Computed values

compound & space group & case & theory & remark & result \\
\hline
monoclinic Y$_{4}$Bi$_{8}$Ta$_{3}$NbO$_{28}$ & P2/m & - & G0W0 with spin-orbit coupling & - & calculated electronic band gap 2.58 eV \\
cubic Ba (barium metal) & Im$\bar{3}$m & (211) slab & r²SCAN & - & γ$_{surf}$ 0.39 J/m^2 \\
β-MnNi(111) & - & - & r²SCAN & - & γ$_{surf}$ 2.27 J/m^2 \\
triclinic ErCuW$_{2}$O$_{8}$ & P$\bar{1}$ & - & HSE06 & - & volume 12.8 Å3/atom \\
Hf4NiN2 & Cmcm & (130) surface & PET-MAD, on structures that it relaxed and DFT didn't & on (130), next to Hf and Ni & N$_{2}$ dissociation barrier from the adsorbed state, with energies and relaxed structures from a machine-learned interatomic potential 0.88 eV; transition-state energy E$_{TS}$ for dissociative adsorption of N$_{2}$ (ML force field for both relaxation and energies) -1.99 eV; dissociative adsorption energy of N$_{2}$ with fragments on neighboring sites, relaxed and evaluated with a machine-learned potential -5.37 eV \\
K2HgSnTe4 & I-42m & - & r²SCAN & - & magnetization M 0.00 μB/atom \\
orthorhombic Sr$_{3}$NdMn$_{2}$O$_{8}$ & Amm2 & - & r²SCAN & - & ΔH$_{f}$ -2.90 eV per atom \\
Ho2Tl3 & P4/m & (310) surface & r²SCAN & - & γ$_{surf}$ 0.82 J/m^2 \\
Tl2ZrI6 & R-3 & (0001) surface & HSE06, as a correction to r²SCAN+rVV10 & - & HSE06 ionisation potential (IP) 6.52 eV; HSE06 electron affinity 4.01 eV \\
tetragonal Ba$_{24}$RhSn$_{7}$O$_{40}$ & I$\bar{4}$ & - & r²SCANh & - & volume 18.9 Å3/atom \\
orthorhombic HfTi$_{3}$N$_{4}$ & Cmmm & - & r²SCAN+rVV10 & - & modulus of rigidity 194 GPa; modulus of elasticity 475 GPa \\
Rb2ZnO2 & Ibam & - & r²SCAN+rVV10 & - & magnetization M 0.00 μB/atom \\
monoclinic La$_{5}$Al$_{2}$(110) & C2/c & - & r²SCAN & - & electron work function 2.91 eV \\
Ag3Sn2Si3P6 & I-43m & - & r²SCAN & - & ρ$_{calc}$ 4.90 g cm⁻³; formation energy with respect to competing phases -49 meV per atom; cohesive energy 3.70 eV per atom \\
orthorhombic SrAu$_{2}$In$_{2}$ & Pnma & - & r²SCANh & - & ΔH$_{f}$ -0.65 eV per atom \\
MgHfN2 & R-3m & - & r²SCAN & - & magnetization M 0.00 μB/atom \\